- β-Ga2O3 (C2/m), vacancy of O next to interstitial H: PBE0 binding energy (positive if they attract) (v_O(+2) + H_i(+1) → v_O–H_i(+3)) -0.51 eV
- (011) monoclinic Si$_2$NCl$_5$ surface (P2$_1$/c, monoclinic), top layer Cl, then Cl, Cl, Cl and Si$_2$Cl, from the bulk band edges: r²SCAN+rVV10 ionization potential 7.80 eV
- (0001) trigonal Nb$_4$Ca$_5$O$_{15}$ surface (P-3m1, trigonal), top layer Ca, then 3 O, from the bulk band edges: HSE electron affinity 2.98 eV
- (110) orthorhombic Ti$_5$CaO$_{11}$ surface (Pnma, orthorhombic), top layer O, then half a layer of Ti, 3 O, Ti, O, CaO$_2$, Ti, half a layer of Ti, O, 2 O, Ti and O, from the bulk band edges: HSE ionization potential 7.87 eV
- BaCaGa4O8 (Imm2), self-trapped hole: r²SCAN trapping energy 1.00 eV, level above valence band 2.68 eV, distortion energy 1.68 eV
- trigonal Pd$_3$P$_2$S$_8$ (P-3m1, trigonal), Cu interstitial (Cu$_{i}$): HSE transition level above valence band (+1/0) 2.09 eV, transition level below conduction band (+1/0) 0.51 eV
- (201) monoclinic Ta$_3$GdO$_9$ surface (C2/m, monoclinic), top layer Gd, then 2 O: r²SCAN tensile surface stress averaged over directions 2.1 N/m
- θ-Al$_2$O$_3$, Ar$_{i}$ diffusion, neutral charge state: CCSD(T) embedded in RPA+ (remark: this method missed its lab check) migration barrier (along [0 1 0]) 0.37 eV
- rhombohedral Sc$_4$Ba$_3$O$_9$ (R-3m, rhombohedral), Zr at the Sc position (ZrSc), site 6c at 0 0 0.16: DD-RSH-CAM transition level above valence band (+1/0) 5.23 eV, transition level below conduction band (+1/0) 0.87 eV, transition level above valence band (0/-1) 5.52 eV, transition level below conduction band (0/-1) 0.58 eV
- Tl2Zr3OF12 (R-3m), (01-12) surface, ending in Tl2F2 over 2 F, Zr, F, TlF2 and F, from the bulk band edges: r²SCAN electron affinity 2.04 eV
- (0001) rhombohedral CuGeAsS surface (R3m, rhombohedral), top layer Cu, then S: r²SCAN work function 3.70 eV
- tetragonal GaZn$_2$AgO$_4$ (I-42m, tetragonal), Sr at the Ag position (SrAg): r²SCAN with HSE06 band edges (remark: further charges may be stable) transition level above valence band (+1/0) 1.62 eV, transition level below conduction band (+1/0) 0.03 eV